HSE06 (relaxed in HSE06) gives H interstitial in amorphous In-Ga-Zn-O (In:Ga:Zn = 1:3:2) (remark: a learned potential made the glass; probably too shallow; leaves out levels buried in the valence band) a standard deviation over sites of the filled Kohn-Sham level of H (charge -1) of 0.17 eV.
HSE06 (relaxed in HSE06) gives interstitial H in amorphous Ga2O3 (remark: a learned potential made the glass; probably too shallow; leaves out levels buried in the valence band) a standard deviation over sites of the filled Kohn-Sham level of H (charge -1) of 0.25 eV.
r2SCAN gives H interstitial in amorphous In-Ga-Zn-O (In:Ga:Zn = 5:1:3) (remark: a learned potential made the glass; probably too shallow; leaves out levels buried in the valence band) a standard deviation over sites of the filled Kohn-Sham level of H (charge -1) of 0.20 eV.
DD-PBE0 gives interstitial H in amorphous Ga-Zn-O with an Ga/Zn atomic ratio of 2/1 (remark: a learned potential made the glass; leaves out levels buried in the valence band) a standard deviation over sites of the filled Kohn-Sham level of H (charge -1) of 0.31 eV.
HSE06 (relaxed in HSE06) gives interstitial H in amorphous In-Ga-O with an In/Ga atomic ratio of 2/1 (remark: a learned potential made the glass; probably too shallow; leaves out levels buried in the valence band) a standard deviation over sites of the filled Kohn-Sham level of H (charge -1) of 0.16 eV.
DD-PBE0 predicts that interstitial H in amorphous In-Ga-Zn oxide (In:Ga:Zn = 3:2:1) (remark: a learned potential made the glass; leaves out levels buried in the valence band) has a standard deviation over sites of the filled Kohn-Sham level of H (charge -1) of 0.19 eV.
HSE06 predicts that interstitial H in amorphous In-Zn-O with an In/Zn atomic ratio of 1/1 (remark: a learned potential made the glass; probably too shallow; leaves out levels buried in the valence band; some of its traps are shallow in r2SCAN, and may ionise in a larger cell) has a standard deviation over sites of the filled Kohn-Sham level of H (charge -1) of 0.19 eV.
DD-PBE0 predicts that H interstitial in amorphous In-Ga-Zn-O (In:Ga:Zn = 1:1:4) (remark: a learned potential made the glass; leaves out levels buried in the valence band) has a standard deviation over sites of the filled Kohn-Sham level of H (charge -1) of 0.20 eV.
HSE06 predicts that interstitial H in amorphous In-Zn oxide (In:Zn = 1:3) (remark: a learned potential made the glass; probably too shallow; leaves out levels buried in the valence band; some of its traps are shallow in r2SCAN, and may ionise in a larger cell) has a standard deviation over sites of the filled Kohn-Sham level of H (charge -1) of 0.23 eV.
HISS predicts that interstitial H in amorphous In-Zn-O with an In/Zn atomic ratio of 1/2 (remark: a learned potential made the glass; leaves out levels buried in the valence band; some of its traps are shallow in r2SCAN, and may ionise in a larger cell) has a standard deviation over sites of the filled Kohn-Sham level of H (charge -1) of 0.30 eV.
HSE06 (relaxed in HSE06) predicts that H interstitial in amorphous In-Ga-Zn-O (In:Ga:Zn = 2:1:1) (remark: a learned potential made the glass; probably too shallow; leaves out levels buried in the valence band) has a standard deviation over sites of the filled Kohn-Sham level of H (charge -1) of 0.21 eV.
HISS gives interstitial H in amorphous In-Ga-Zn oxide (In:Ga:Zn = 1:3:6) (remark: a learned potential made the glass; leaves out levels buried in the valence band) a standard deviation over sites of the filled Kohn-Sham level of H (charge -1) of 0.20 eV.
r2SCAN gives interstitial H in amorphous InGaZnO4 of low density (4.75 g/cm³) (remark: a learned potential made the glass; probably too shallow; only 16 of 32 sites gave a value; leaves out levels buried in the valence band) a standard deviation over sites of the filled Kohn-Sham level of H (charge -1) of 0.14 eV.
DD-PBE0 gives interstitial H in amorphous In-Ga-Zn oxide (In:Ga:Zn = 10:1:1) (remark: a learned potential made the glass; leaves out levels buried in the valence band) a standard deviation over sites of the filled Kohn-Sham level of H (charge -1) of 0.17 eV.